Computed values

CaZn [P4/mmm] | optB88-vdW (remark: doubtful) | ΔE (vs. Cmcm phase): 31.72 meV/atom